Relaxed structures from a DFT study of W on Hf's site near the interface of amorphous HfO2 on monolayer WS2

They can include metastable forms and reference structures, such as a clean host or a free molecule. Learned potentials proposed many of the starting structures, and made any amorphous part.

A periodic cell (H8Hf45O96S32W17, charge +2), relaxed in r2SCAN+rVV10:
198
Lattice="12.6808 0 0 0 10.9819 0 0 0 19.6542" pbc="T T T"
S 1.436 1.435 1.524
S 4.581 1.443 1.525
S 7.748 1.437 1.484
S 10.955 1.44 1.513
S 3.011 4.18 1.545
S 6.166 4.179 1.505
S 9.364 4.163 1.496
S 12.542 4.169 1.506
S 1.442 6.925 1.505
S 4.574 6.944 1.541
S 7.753 6.923 1.48
S 10.949 6.909 1.464
S 3.025 9.687 1.512
S 6.171 9.687 1.523
S 9.362 9.69 1.483
S 12.554 9.681 1.476
W 9.342 0.527 3.044
W 9.351 6.011 3.033
W 10.96 8.748 3.017
W 7.766 8.753 3.045
W 3.011 0.522 3.096
W 6.178 0.529 3.078
W 12.529 0.507 3.074
W 1.428 3.261 3.098
W 4.601 3.267 3.094
W 7.765 3.269 3.05
W 10.946 3.272 3.074
W 3.01 6.014 3.097
W 6.182 6.015 3.066
W 12.53 6.01 3.055
W 1.44 8.755 3.065
W 4.597 8.768 3.089
S 1.409 1.42 4.648
S 7.768 1.447 4.623
S 10.909 1.424 4.622
S 6.201 4.191 4.632
S 9.348 4.194 4.618
S 12.519 4.2 4.64
S 1.418 6.932 4.643
S 4.611 6.93 4.645
S 7.78 6.931 4.608
S 10.925 6.927 4.585
S 9.37 9.647 4.563
S 12.527 9.641 4.603
S 6.2 9.674 4.644
S 4.6 1.436 4.659
S 3.023 4.183 4.668
S 3.01 9.668 4.652
H 8.849 10.107 6.676
H 8.981 3.477 7.171
H 11.109 7.172 7.218
O 11.96 2.554 7.345
O 11.792 10.681 7.262
O 2.523 1.851 7.362
H 6.329 5.482 7.36
O 9.032 10.771 7.352
Hf 10.579 1.175 7.5
O 12.024 7.351 7.471
O 1.637 9.21 7.496
O 6.708 6.35 7.566
O 1.662 4.637 7.686
O 3.664 6.689 7.651
O 5.354 3.923 7.849
O 8.885 2.875 7.932
Hf 3.643 4.861 8.268
Hf 12.539 9.231 8.289
O 5.122 1.314 8.357
Hf 0.869 2.837 8.351
O 3.857 10.256 8.372
O 11.07 4.903 8.461
O 7.47 9.002 8.508
Hf 3.026 8.312 8.569
Hf 6.736 2.766 8.73
Hf 0.136 5.779 8.669
W 3.35 1.172 8.809
Hf 5.867 10.196 8.916
O 7.37 0.675 9.244
O 1.327 7.358 9.225
O 1.159 1.131 9.312
Hf 7.178 7.051 9.296
O 10.369 0.736 9.414
O 9.107 6.424 9.434
O 10.617 8.819 9.419
Hf 9.029 10.04 9.411
O 5.25 8.168 9.499
O 3.233 2.917 9.604
O 7.458 4.491 9.618
Hf 9.605 4.401 9.701
O 0.673 4.123 9.964
O 3.636 5.44 10.2
O 0.451 9.731 10.209
O 5.95 2.595 10.541
O 12.17 6.497 10.518
O 3.134 0.453 10.554
O 11.124 3.163 10.639
O 3.01 8.413 10.726
O 5.663 10.62 10.809
O 8.521 2.652 10.937
O 8.368 8.506 10.862
Hf 10.172 7.342 10.972
O 6.368 6.242 11.085
Hf 1.041 0.506 11.238
Hf 4.502 7.052 11.231
Hf 0.803 8 11.2
Hf 10.244 1.546 11.327
O 8.799 10.916 11.309
Hf 7.054 1.083 11.447
O 10.227 5.323 11.433
Hf 2.915 3.941 11.576
Hf 6.774 4.202 11.636
Hf 12.177 4.638 11.724
O 1.482 5.339 12.027
Hf 3.972 10.198 11.998
O 1.719 2.294 12.117
O 11.597 8.309 12.125
O 11.957 0.72 12.207
O 4.845 4.153 12.356
O 5.18 8.596 12.48
O 1.945 10.201 12.468
Hf 8.193 9.272 12.783
O 9.249 7.382 13.001
O 1.484 7.855 13.034
O 6.85 2.43 13.056
O 8.181 4.671 13.05
O 3.713 6.527 13.053
O 4.461 0.644 13.154
O 7.052 10.855 13.172
O 9.741 1.69 13.295
O 12.252 3.544 13.429
O 9.881 9.823 13.546
O 12.147 6.131 13.64
O 2.775 3.982 13.721
Hf 1.773 6.06 14.012
Hf 11.009 7.933 14.091
Hf 11.1 0.354 14.183
Hf 1.289 2.565 14.202
O 5.999 5.908 14.16
Hf 8.511 3.02 14.335
Hf 4.971 7.68 14.326
Hf 8.025 6.282 14.424
O 7.131 8.291 14.391
Hf 1.55 9.424 14.415
Hf 5.897 0.879 14.512
Hf 4.641 4.425 14.508
O 12.198 9.584 14.555
O 1.677 0.521 14.678
O 3.538 9.105 14.78
O 9.966 6.156 15.15
O 4.776 2.475 15.2
Hf 11.539 4.772 15.205
O 0.927 4.556 15.347
O 12.404 1.735 15.384
O 3.457 5.878 15.434
O 1.331 7.521 15.385
O 10.162 3.257 15.492
O 7.764 4.526 15.533
O 7.505 1.78 15.578
O 5.676 10.298 15.711
O 10.13 0.535 15.851
O 9.909 8.693 15.891
O 2.228 2.572 16.138
O 5.2 7.782 16.343
O 11.96 6.55 16.41
O 7.818 6.921 16.486
O 5.258 4.516 16.613
Hf 7.041 8.873 16.621
O 1.614 9.652 16.634
Hf 1.242 0.701 16.746
Hf 3.871 9.499 16.836
Hf 11.19 2.079 17.086
Hf 10.145 7.099 17.134
Hf 4.2 2.425 17.154
O 11.802 4.084 17.186
O 8.043 10.506 17.172
O 3.308 0.508 17.323
Hf 1.199 3.972 17.329
Hf 0.796 7.718 17.27
O 12.036 0.102 17.428
Hf 7.176 5.066 17.366
Hf 3.785 5.994 17.45
Hf 10.219 10.165 17.4
Hf 7.719 1.536 17.561
O 1.607 5.919 17.847
O 3.038 7.91 17.796
O 5.774 1.559 17.968
O 0.51 2.196 18.041
O 11.573 8.443 17.961
O 3.225 3.998 18.056
O 9.719 1.243 18.238
O 7.814 3.426 18.155
O 9.136 5.654 18.246
O 5.609 9.375 18.159
O 8.912 8.493 18.267
O 5.64 6.1 18.518
H 5.803 10.214 18.604
H 9.51 4.882 18.688
H 5.788 6.878 19.071
H 8.786 8.303 19.203

A periodic cell (H8Hf45O96S32W17, charge +2), relaxed in r2SCAN+rVV10:
198
Lattice="12.6808 0 0 0 10.9819 0 0 0 19.6542" pbc="T T T"
S 1.462 1.53 1.527
S 4.616 1.533 1.525
S 7.779 1.524 1.501
S 10.979 1.531 1.526
S 9.393 4.244 1.513
S 3.042 4.274 1.549
S 6.203 4.263 1.517
S 12.563 4.256 1.516
S 1.469 7.011 1.51
S 4.607 7.037 1.546
S 7.782 7.011 1.489
S 10.975 6.995 1.474
S 3.055 9.776 1.516
S 6.202 9.781 1.53
S 9.389 9.783 1.488
S 12.579 9.774 1.479
W 9.375 6.096 3.043
W 10.987 8.84 3.022
W 3.041 0.617 3.094
W 6.206 0.62 3.092
W 9.373 0.616 3.061
W 12.557 0.599 3.081
W 1.457 3.356 3.103
W 4.631 3.355 3.096
W 7.795 3.353 3.068
W 10.975 3.357 3.093
W 3.042 6.105 3.103
W 6.212 6.103 3.074
W 12.559 6.096 3.063
W 1.466 8.844 3.063
W 7.795 8.843 3.053
W 4.63 8.86 3.095
S 1.441 1.517 4.648
S 7.797 1.531 4.642
S 6.226 4.279 4.642
S 9.375 4.282 4.635
S 1.45 7.022 4.645
S 4.643 7.023 4.65
S 7.806 7.021 4.617
S 10.949 7.017 4.583
S 9.399 9.735 4.574
S 12.557 9.732 4.606
S 4.623 1.53 4.661
S 10.944 1.506 4.651
S 3.055 4.272 4.672
S 12.55 4.286 4.654
S 3.035 9.761 4.651
S 6.23 9.763 4.655
H 9.019 10.117 6.726
H 11.219 7.183 6.928
H 9.1 3.397 7.173
H 6.348 5.499 7.343
O 2.598 1.525 7.411
O 12.048 7.336 7.404
O 11.793 10.522 7.362
O 9.073 10.791 7.417
O 12.161 2.441 7.485
O 6.788 6.342 7.53
O 3.625 6.539 7.497
Hf 10.713 1.144 7.611
O 1.604 4.57 7.608
O 5.733 1.128 7.662
O 5.38 3.912 7.798
O 1.671 9.686 7.827
O 8.982 2.806 7.94
Hf 3.64 4.691 8.233
O 4.083 9.879 8.177
O 11.046 4.867 8.367
W 2.6 0.104 8.459
Hf 1.092 2.815 8.516
O 7.471 8.991 8.526
Hf 12.374 9.078 8.494
Hf 6.717 2.637 8.569
Hf 0.105 5.715 8.573
Hf 6.049 10.438 8.606
Hf 3.322 7.936 8.766
O 1.308 7.407 9.049
O 0.992 0.905 9.302
Hf 7.195 7.011 9.295
O 7.556 0.69 9.361
O 9.152 6.413 9.432
O 10.445 0.673 9.506
O 2.994 3.142 9.53
O 10.617 8.796 9.457
Hf 9.011 10.05 9.483
O 7.503 4.453 9.567
O 5.202 7.741 9.589
Hf 9.601 4.388 9.651
O 0.637 4.146 9.995
O 3.531 5.606 10.055
O 3.076 0.13 10.249
O 0.451 9.579 10.347
O 5.93 2.532 10.412
O 12.133 6.477 10.404
O 11.101 3.155 10.635
O 5.648 10.591 10.57
O 3.037 8.183 10.864
O 8.393 8.497 10.877
O 8.503 2.643 11.037
Hf 10.154 7.298 11.017
O 6.564 6.192 11.166
Hf 0.871 7.793 11.218
Hf 1.03 0.403 11.333
Hf 6.98 1.034 11.416
Hf 10.216 1.555 11.377
Hf 2.785 3.98 11.387
O 10.206 5.293 11.448
Hf 4.63 6.727 11.416
O 8.809 10.901 11.382
Hf 6.813 4.128 11.536
Hf 12.126 4.643 11.727
Hf 4.064 10.041 11.786
O 1.702 2.243 12.03
O 1.455 5.489 11.955
O 4.768 4.458 12.106
O 11.617 8.191 12.146
O 11.958 0.668 12.243
O 5.262 8.516 12.43
O 2.089 10.199 12.482
Hf 8.215 9.264 12.8
O 4.536 0.527 12.947
O 6.737 2.433 13.009
O 8.136 4.638 13.047
O 9.243 7.352 13.017
O 1.43 7.863 13.086
O 7.048 10.833 13.159
O 9.754 1.66 13.348
O 3.7 6.571 13.286
O 12.25 3.502 13.379
O 2.743 3.974 13.604
O 12.126 6.07 13.634
O 9.917 9.774 13.561
Hf 1.743 6.046 14.042
Hf 11.022 7.895 14.114
Hf 11.11 0.315 14.221
Hf 1.288 2.56 14.164
O 5.961 5.956 14.195
Hf 8.462 2.986 14.3
Hf 5.814 0.843 14.448
Hf 8.008 6.244 14.411
Hf 5.044 7.811 14.365
O 7.175 8.292 14.427
Hf 1.574 9.415 14.418
Hf 4.575 4.481 14.475
O 1.652 0.517 14.649
O 12.212 9.546 14.589
O 3.527 9.095 14.848
O 4.71 2.472 15.095
Hf 11.497 4.732 15.201
O 9.94 6.125 15.156
O 0.88 4.504 15.315
O 12.387 1.731 15.377
O 1.369 7.497 15.416
O 7.447 1.725 15.508
O 10.111 3.234 15.491
O 7.737 4.49 15.516
O 3.301 5.654 15.55
O 5.674 10.218 15.641
O 10.104 0.51 15.867
O 9.881 8.678 15.919
O 2.216 2.563 16.107
O 11.94 6.567 16.354
O 5.186 7.739 16.386
O 7.806 6.886 16.495
O 5.239 4.463 16.587
Hf 7.048 8.845 16.649
Hf 1.23 0.695 16.732
O 1.599 9.643 16.655
Hf 3.848 9.471 16.881
Hf 11.166 2.063 17.083
Hf 4.191 2.437 17.088
Hf 10.123 7.075 17.136
O 11.777 4.078 17.177
O 8.031 10.483 17.192
O 3.3 0.502 17.287
Hf 1.184 3.957 17.306
Hf 0.779 7.701 17.282
O 12.023 0.087 17.424
Hf 7.159 5.029 17.353
Hf 10.207 10.145 17.425
Hf 7.707 1.517 17.492
Hf 3.747 5.943 17.488
O 3.011 7.875 17.826
O 5.762 1.537 17.883
O 1.555 5.891 17.881
O 0.496 2.188 18.021
O 11.556 8.41 17.978
O 7.806 3.392 18.134
O 3.198 3.952 18.072
O 9.702 1.228 18.236
O 9.114 5.627 18.25
O 5.599 9.405 18.158
O 8.89 8.466 18.286
O 5.617 6.007 18.534
H 5.793 10.261 18.57
H 9.488 4.856 18.694
H 5.767 6.728 19.159
H 8.748 8.241 19.212

A periodic cell (H8Hf45O96S32W17, charge +1, net moment 1 μB), relaxed in r2SCAN+rVV10:
198
Lattice="12.6808 0 0 0 10.9819 0 0 0 19.6542" pbc="T T T"
S 1.357 1.53 1.518
S 4.515 1.533 1.521
S 7.684 1.528 1.504
S 10.873 1.536 1.532
S 9.29 4.248 1.52
S 2.938 4.271 1.54
S 6.102 4.262 1.513
S 12.457 4.259 1.517
S 1.362 7.012 1.504
S 4.504 7.036 1.537
S 7.683 7.009 1.49
S 10.87 6.996 1.478
S 2.949 9.778 1.505
S 6.099 9.78 1.522
S 9.285 9.79 1.495
S 12.47 9.773 1.476
W 7.688 8.845 3.049
W 10.882 8.84 3.025
W 2.935 0.615 3.087
W 6.106 0.617 3.083
W 9.272 0.62 3.071
W 12.454 0.6 3.075
W 1.354 3.355 3.096
W 4.529 3.358 3.091
W 7.689 3.357 3.073
W 10.873 3.361 3.099
W 2.937 6.104 3.092
W 6.107 6.101 3.068
W 9.274 6.099 3.051
W 12.455 6.099 3.066
W 1.361 8.847 3.055
W 4.524 8.863 3.087
S 1.335 1.514 4.637
S 7.687 1.531 4.646
S 6.116 4.283 4.644
S 9.271 4.284 4.64
S 1.352 7.025 4.638
S 4.534 7.026 4.64
S 7.696 7.022 4.618
S 10.851 7.02 4.594
S 9.289 9.732 4.573
S 12.455 9.733 4.603
S 2.928 9.763 4.644
S 6.123 9.762 4.645
S 4.524 1.526 4.654
S 10.855 1.51 4.658
S 2.951 4.274 4.663
S 12.454 4.288 4.657
H 8.928 10.169 6.696
H 11.263 7.253 7.002
O 2.533 1.663 7.214
H 9.101 3.357 7.157
H 5.664 6.659 7.224
O 12.131 7.361 7.413
O 11.95 10.612 7.392
O 9.18 10.782 7.396
Hf 10.776 1.177 7.616
O 12.23 2.462 7.629
O 3.685 6.673 7.613
O 4.305 9.668 7.619
O 5.225 3.693 7.724
O 1.681 4.591 7.664
O 6.465 6.336 7.665
O 9.067 2.783 7.942
O 1.879 9.672 8.025
W 3.132 0.249 8.162
Hf 3.677 4.783 8.25
O 4.988 0.993 8.277
O 11.035 4.9 8.37
Hf 1.263 2.728 8.528
O 7.444 9.013 8.495
Hf 12.579 9.141 8.471
Hf 0.129 5.684 8.576
Hf 6.502 2.565 8.697
Hf 3.25 8.184 8.778
Hf 5.821 10.171 8.966
O 1.313 7.387 9.088
O 7.362 0.664 9.237
Hf 7.152 7.096 9.309
O 1.56 0.923 9.449
O 9.041 6.362 9.376
O 10.636 8.814 9.398
Hf 9.007 10.059 9.408
O 10.434 0.687 9.491
O 7.421 4.28 9.538
O 3.086 3.201 9.564
Hf 9.56 4.35 9.589
O 5.233 8.04 9.673
O 3.667 10.375 9.899
O 0.69 4.119 10.036
O 3.599 5.581 10.12
O 12.125 6.444 10.393
O 0.441 9.582 10.403
O 5.85 2.502 10.566
O 11.075 3.158 10.607
O 8.388 8.49 10.822
Hf 10.143 7.311 10.922
O 3.01 8.073 10.948
O 6.013 10.367 10.955
O 8.484 2.624 11.069
O 6.52 6.174 11.1
Hf 0.868 7.747 11.216
Hf 1.032 0.395 11.322
O 8.798 10.91 11.317
Hf 10.211 1.552 11.358
Hf 2.76 3.998 11.382
O 10.173 5.302 11.385
Hf 4.589 6.736 11.447
Hf 7.021 1.06 11.517
Hf 6.794 4.137 11.564
Hf 12.099 4.64 11.681
Hf 4.134 9.963 11.812
O 1.426 5.535 11.965
O 1.724 2.238 12.071
O 11.576 8.16 12.109
O 11.951 0.696 12.222
O 4.775 4.456 12.191
O 5.287 8.454 12.523
O 2.171 10.275 12.452
Hf 8.155 9.276 12.754
O 4.644 0.531 12.911
O 9.193 7.374 12.984
O 6.736 2.485 13.081
O 8.136 4.665 13.058
O 1.414 7.913 13.092
O 9.747 1.686 13.337
O 3.678 6.557 13.3
O 7.219 10.939 13.323
O 12.249 3.544 13.373
O 9.882 9.785 13.504
O 2.705 4.014 13.624
O 12.125 6.117 13.672
Hf 1.71 6.071 14.046
Hf 10.979 7.928 14.051
Hf 11.074 0.323 14.194
Hf 1.273 2.576 14.153
O 5.962 5.94 14.224
Hf 8.459 3.011 14.319
Hf 8.005 6.276 14.416
Hf 5.01 7.756 14.421
O 7.152 8.309 14.446
Hf 1.567 9.445 14.414
Hf 5.82 0.866 14.474
Hf 4.551 4.477 14.459
O 12.197 9.569 14.534
O 1.665 0.532 14.651
O 3.514 9.085 14.862
O 4.686 2.486 15.107
O 9.949 6.183 15.148
Hf 11.496 4.769 15.216
O 0.872 4.535 15.333
O 12.38 1.73 15.359
O 1.323 7.521 15.426
O 10.124 3.259 15.49
O 7.776 4.529 15.541
O 7.433 1.795 15.569
O 3.317 5.711 15.558
O 5.644 10.248 15.673
O 10.093 0.527 15.852
O 9.886 8.717 15.91
O 2.206 2.584 16.111
O 5.187 7.758 16.436
O 11.937 6.521 16.457
O 7.803 6.923 16.51
O 5.24 4.472 16.608
Hf 7.037 8.882 16.644
O 1.585 9.664 16.65
Hf 1.223 0.714 16.726
Hf 3.837 9.497 16.89
Hf 11.164 2.077 17.065
Hf 4.183 2.458 17.101
Hf 10.119 7.11 17.134
O 11.776 4.069 17.189
O 8.018 10.517 17.206
O 3.287 0.521 17.3
Hf 1.177 3.971 17.312
Hf 0.771 7.711 17.295
O 12.013 0.108 17.417
Hf 7.151 5.058 17.359
Hf 10.199 10.171 17.413
Hf 7.689 1.552 17.533
Hf 3.743 5.962 17.5
O 2.996 7.899 17.836
O 5.741 1.554 17.925
O 1.569 5.902 17.901
O 0.5 2.196 18.025
O 11.552 8.452 17.974
O 3.195 3.967 18.083
O 9.697 1.266 18.23
O 7.777 3.429 18.178
O 9.123 5.649 18.245
O 5.587 9.448 18.172
O 8.895 8.499 18.292
H 5.774 10.324 18.546
O 5.614 6.04 18.555
H 9.504 4.871 18.669
H 5.773 6.813 19.112
H 8.765 8.289 19.223

A periodic cell (H8Hf45O96S32W17, charge +1, net moment 1 μB), relaxed in r2SCAN+rVV10:
198
Lattice="12.6808 0 0 0 10.9819 0 0 0 19.6542" pbc="T T T"
S 7.665 1.428 1.429
S 1.408 1.406 1.524
S 4.539 1.413 1.548
S 10.899 1.382 1.527
S 6.114 4.149 1.524
S 9.316 4.124 1.495
S 12.501 4.126 1.512
S 1.409 6.884 1.524
S 7.706 6.896 1.484
S 10.909 6.861 1.457
S 12.538 9.638 1.474
S 2.996 9.653 1.53
S 6.13 9.661 1.535
S 9.336 9.655 1.49
S 2.97 4.149 1.569
S 4.533 6.918 1.566
W 9.193 0.537 3.033
W 9.303 5.975 3.031
W 7.727 8.723 3.05
W 10.962 8.691 3.012
W 2.959 0.492 3.112
W 6.162 0.516 3.09
W 12.524 0.457 3.067
W 1.384 3.221 3.113
W 4.554 3.238 3.117
W 7.714 3.219 3.057
W 10.898 3.234 3.072
W 2.972 5.976 3.123
W 6.145 5.985 3.084
W 12.481 5.967 3.06
W 1.407 8.719 3.074
W 4.563 8.746 3.112
S 9.354 9.625 4.54
S 10.843 1.365 4.592
S 9.306 4.156 4.618
S 12.467 4.154 4.646
S 7.748 6.905 4.616
S 10.877 6.879 4.586
S 12.503 9.616 4.6
S 1.368 1.391 4.677
S 4.56 1.402 4.67
S 7.711 1.442 4.684
S 2.969 4.145 4.693
S 6.161 4.159 4.651
S 1.372 6.889 4.657
S 4.576 6.906 4.664
S 2.97 9.635 4.67
S 6.173 9.651 4.665
H 8.736 9.969 6.618
H 11.209 8.009 6.715
H 8.935 3.574 7.069
H 5.817 6.077 7.215
O 12.014 7.901 7.238
Hf 10.404 1.141 7.338
O 11.729 2.522 7.294
O 8.882 10.627 7.311
O 11.692 10.706 7.265
O 3.688 6.055 7.531
O 6.703 6.292 7.539
O 2.107 2.524 7.65
O 5.168 3.514 7.83
O 4.269 9.095 7.778
O 8.854 3.034 7.878
O 1.746 10.62 7.922
O 4.31 0.774 8.06
O 1.275 4.84 8.072
Hf 3.371 4.251 8.312
Hf 12.647 6.265 8.319
O 11.306 4.823 8.488
Hf 12.666 9.542 8.458
Hf 5.739 10.203 8.474
W 2.644 1.036 8.646
O 7.31 8.933 8.57
Hf 6.76 2.865 8.691
Hf 0.156 3.174 8.75
Hf 3.457 7.6 8.681
O 1.35 7.807 8.759
O 7.033 0.839 8.929
O 10.121 0.777 9.295
O 9.232 6.451 9.292
Hf 7.176 6.884 9.326
O 10.65 8.98 9.442
Hf 8.916 10.016 9.353
O 0.714 1.364 9.553
Hf 9.62 4.442 9.643
O 7.418 4.641 9.589
O 5.224 7.422 9.685
O 3.161 2.755 9.86
O 3.485 5.366 10.134
O 2.892 0.172 10.326
O 12.278 6.606 10.261
O 11.179 3.123 10.386
O 0.468 9.696 10.414
O 5.487 10.359 10.421
O 5.948 2.644 10.508
O 0.845 3.928 10.581
O 8.607 2.927 10.829
O 3.045 8.102 10.831
O 8.418 8.496 10.825
Hf 10.208 7.422 10.898
O 8.482 0.047 11.137
Hf 10.092 1.595 11.194
Hf 0.953 7.882 11.235
O 10.301 5.384 11.348
Hf 0.989 0.525 11.376
Hf 6.557 0.915 11.387
O 6.627 6.214 11.363
Hf 2.682 3.891 11.491
Hf 4.625 6.585 11.492
Hf 6.863 4.161 11.645
Hf 3.894 9.966 11.716
Hf 12.201 4.784 11.842
O 11.822 0.757 12.128
O 1.435 5.705 12.053
O 11.646 8.171 12.106
O 1.823 2.116 12.342
O 4.834 4.486 12.273
O 5.184 8.517 12.433
O 4.785 0.572 12.622
O 2.071 10.228 12.563
Hf 8.156 9.272 12.743
O 6.804 2.422 12.971
O 9.248 7.392 12.984
O 8.231 4.648 13.087
O 1.399 7.945 13.139
O 9.673 1.736 13.198
O 7.085 10.857 13.194
O 12.27 3.561 13.4
O 3.687 6.591 13.379
O 9.876 9.854 13.395
O 2.673 4.087 13.659
O 12.105 6.13 13.719
Hf 11.039 0.419 14.108
Hf 1.708 6.124 14.108
Hf 10.979 7.97 14.052
Hf 1.291 2.59 14.272
Hf 8.458 2.985 14.313
O 5.958 6.019 14.277
Hf 5.814 0.885 14.426
Hf 8.012 6.285 14.409
Hf 5.032 7.88 14.377
O 7.181 8.331 14.408
Hf 4.533 4.565 14.502
Hf 1.514 9.474 14.486
O 12.154 9.668 14.476
O 1.703 0.539 14.766
O 3.458 9.071 14.91
O 4.642 2.481 15.046
O 9.947 6.192 15.171
Hf 11.476 4.777 15.278
O 12.366 1.734 15.358
O 0.85 4.552 15.401
O 7.375 1.761 15.519
O 10.114 3.243 15.467
O 7.738 4.526 15.513
O 1.186 7.556 15.475
O 3.257 5.721 15.632
O 5.613 10.243 15.562
O 10.068 0.552 15.787
O 9.926 8.713 15.845
O 2.195 2.603 16.186
O 5.18 7.803 16.415
O 7.804 6.933 16.484
O 5.215 4.453 16.593
O 11.902 6.459 16.588
Hf 7.008 8.877 16.645
O 1.547 9.657 16.738
Hf 1.22 0.707 16.802
Hf 3.804 9.482 16.918
Hf 11.142 2.057 17.067
Hf 4.171 2.471 17.087
Hf 10.084 7.122 17.145
O 7.998 10.531 17.081
O 11.736 4.032 17.221
O 3.282 0.52 17.325
Hf 7.148 5.06 17.34
O 11.976 0.111 17.402
Hf 1.143 3.979 17.384
Hf 0.724 7.705 17.371
Hf 10.169 10.183 17.35
Hf 7.661 1.538 17.516
Hf 3.712 5.951 17.556
O 5.722 1.547 17.9
O 2.979 7.885 17.861
O 1.546 5.899 17.974
O 11.497 8.48 17.971
O 0.469 2.186 18.064
O 7.786 3.417 18.109
O 3.189 3.963 18.113
O 5.575 9.521 18.136
O 9.658 1.227 18.193
O 9.09 5.653 18.236
O 8.827 8.538 18.233
O 5.62 6.02 18.529
H 5.732 10.402 18.514
H 9.47 4.911 18.723
H 5.781 6.645 19.247
H 8.741 8.482 19.194

A periodic cell (H8Hf45O96S32W17, charge +2), relaxed in HSE06+D3(BJ):
198
Lattice="12.6808 0 0 0 10.9819 0 0 0 19.6542" pbc="T T T"
S 1.339 1.424 1.533
S 4.482 1.43 1.534
S 7.645 1.427 1.496
S 10.855 1.43 1.521
S 6.064 4.161 1.521
S 9.26 4.151 1.51
S 12.439 4.154 1.518
S 1.34 6.909 1.518
S 4.474 6.926 1.547
S 7.651 6.907 1.491
S 10.848 6.892 1.479
S 2.922 9.674 1.521
S 6.063 9.671 1.527
S 9.255 9.667 1.493
S 12.453 9.672 1.483
S 2.908 4.163 1.556
W 9.239 0.512 3.032
W 9.246 5.997 3.033
W 7.657 8.736 3.037
W 10.861 8.734 3.011
W 2.909 0.509 3.092
W 6.076 0.513 3.073
W 12.435 0.498 3.067
W 1.326 3.245 3.096
W 4.497 3.253 3.092
W 7.662 3.254 3.054
W 10.844 3.261 3.071
W 2.91 5.996 3.093
W 6.08 5.998 3.066
W 12.429 5.993 3.053
W 1.336 8.744 3.057
W 4.494 8.754 3.085
S 9.266 9.631 4.534
S 1.317 1.41 4.643
S 4.499 1.422 4.639
S 7.67 1.427 4.605
S 10.809 1.406 4.589
S 6.093 4.176 4.622
S 9.245 4.181 4.603
S 12.419 4.182 4.626
S 1.32 6.916 4.621
S 4.506 6.92 4.627
S 7.675 6.919 4.593
S 10.823 6.913 4.569
S 12.427 9.639 4.578
S 2.904 9.654 4.635
S 6.097 9.659 4.625
S 2.913 4.167 4.651
H 8.837 9.97 6.633
H 11.242 7.955 6.78
H 9.021 3.56 7.077
H 5.914 6.05 7.236
O 12.085 7.863 7.232
O 11.826 2.506 7.289
O 8.989 10.628 7.315
O 11.787 10.684 7.258
Hf 10.514 1.121 7.396
O 3.768 6.03 7.532
O 6.802 6.28 7.527
O 2.206 2.504 7.652
O 5.256 3.498 7.83
O 4.368 9.072 7.758
O 8.934 3.002 7.865
O 1.822 10.622 7.932
O 4.372 0.744 8.069
O 1.359 4.816 8.077
Hf 3.458 4.23 8.327
Hf 0.066 6.251 8.333
O 11.398 4.818 8.494
Hf 0.071 9.515 8.46
Hf 5.814 10.187 8.495
O 7.398 8.927 8.585
W 2.719 1.024 8.654
Hf 6.843 2.849 8.691
Hf 3.548 7.587 8.665
O 1.439 7.807 8.718
Hf 0.234 3.168 8.765
O 7.097 0.823 8.884
O 10.229 0.746 9.325
O 9.312 6.442 9.313
Hf 7.261 6.863 9.323
O 10.733 8.959 9.436
Hf 9.001 9.998 9.368
O 0.809 1.363 9.56
O 7.516 4.62 9.583
Hf 9.715 4.436 9.661
O 5.306 7.404 9.676
O 3.24 2.741 9.863
O 3.571 5.343 10.143
O 2.971 0.165 10.332
O 12.385 6.612 10.266
O 11.266 3.105 10.375
O 0.55 9.685 10.409
O 5.57 10.351 10.437
O 6.062 2.626 10.514
O 0.93 3.924 10.59
O 3.127 8.089 10.814
O 8.526 8.5 10.845
O 8.719 2.942 10.853
Hf 10.306 7.416 10.901
O 8.559 0.055 11.133
Hf 10.18 1.591 11.215
O 10.409 5.381 11.348
O 6.701 6.193 11.341
Hf 1.045 7.885 11.256
Hf 1.076 0.515 11.379
Hf 6.633 0.898 11.416
Hf 2.766 3.874 11.499
Hf 4.705 6.57 11.487
Hf 6.953 4.149 11.648
Hf 3.974 9.955 11.72
Hf 12.302 4.784 11.861
O 11.911 0.752 12.138
O 1.528 5.691 12.067
O 11.739 8.156 12.115
O 1.905 2.104 12.349
O 4.927 4.473 12.278
O 5.242 8.492 12.435
O 4.875 0.551 12.635
O 2.148 10.206 12.559
Hf 8.259 9.264 12.759
O 6.895 2.409 12.978
O 9.34 7.389 12.998
O 8.307 4.644 13.099
O 9.77 1.727 13.212
O 1.503 7.927 13.15
O 7.172 10.841 13.2
O 12.366 3.558 13.409
O 3.785 6.559 13.389
O 9.974 9.846 13.405
O 2.766 4.068 13.663
O 12.2 6.119 13.729
Hf 11.138 0.406 14.113
Hf 1.801 6.108 14.117
Hf 11.073 7.964 14.055
Hf 1.381 2.578 14.278
Hf 8.557 2.985 14.315
O 6.052 6.008 14.29
Hf 5.908 0.88 14.431
Hf 8.105 6.278 14.426
Hf 5.118 7.861 14.376
O 7.264 8.319 14.406
Hf 4.622 4.559 14.502
Hf 1.608 9.46 14.494
O 12.25 9.657 14.473
O 1.786 0.522 14.774
O 3.556 9.065 14.912
O 4.742 2.474 15.062
O 10.045 6.193 15.18
Hf 11.574 4.77 15.286
O 12.461 1.723 15.364
O 0.944 4.533 15.406
O 7.474 1.758 15.513
O 10.21 3.24 15.468
O 7.841 4.523 15.529
O 1.271 7.545 15.478
O 3.346 5.706 15.637
O 5.714 10.245 15.571
O 10.171 0.543 15.796
O 10.038 8.704 15.857
O 2.289 2.583 16.193
O 5.27 7.809 16.417
O 7.888 6.935 16.494
O 5.302 4.45 16.607
O 11.995 6.434 16.609
Hf 7.087 8.886 16.638
O 1.645 9.642 16.742
Hf 1.318 0.693 16.806
Hf 3.892 9.461 16.921
Hf 11.242 2.042 17.066
Hf 4.265 2.45 17.095
Hf 10.183 7.114 17.15
O 8.096 10.523 17.103
O 11.835 4.009 17.224
O 3.372 0.506 17.336
Hf 7.232 5.054 17.345
Hf 10.268 10.174 17.347
O 12.069 0.105 17.42
Hf 1.237 3.96 17.385
Hf 0.82 7.683 17.372
Hf 7.762 1.538 17.499
Hf 3.797 5.927 17.56
O 5.825 1.527 17.904
O 3.07 7.866 17.868
O 1.643 5.878 17.987
O 11.603 8.459 17.981
O 0.569 2.173 18.07
O 7.852 3.412 18.128
O 3.28 3.942 18.119
O 5.665 9.542 18.135
O 9.747 1.229 18.196
O 9.175 5.65 18.248
O 8.945 8.534 18.243
H 5.809 10.453 18.43
O 5.7 6.016 18.546
H 9.556 4.886 18.686
H 5.87 6.681 19.216
H 8.841 8.457 19.193
